Calculated properties

We ran RPBE//rev-vdW-DF2 on the reaction CoCp(CO)2(g) + 2 SiH3CH3(g) → CoSi2(s) + CpH(g) + 2 CO(g) + 3/2 H2(g) + 2 CH4(g) (remark: this method missed its lab check, putting depositions too far uphill) and found that its ΔE_elec of reaction is -0.42 eV, its free energy change of the reaction at 200 °C, 1 bar of each gas is -2.39 eV, its free energy change of the reaction at 300 °C, 1 bar of each gas is -2.80 eV and its free energy change of the reaction at 400 °C, 1 bar of each gas is -3.20 eV. We ran rev-vdW-DF2 on the reaction Co(EtCp)2(g) + 14 HCOOH(g) → Co(s) + 28 CO(g) + 23 H2(g) (remark: this method missed its lab check, putting depositions too far uphill) and found that its ΔE_elec of reaction is 34.96 eV, its free energy change of the reaction at 200 °C, 1 bar of each gas is 5.18 eV, its free energy change of the reaction at 300 °C, 1 bar of each gas is 0.22 eV and its free energy change of the reaction at 400 °C, 1 bar of each gas is -4.77 eV.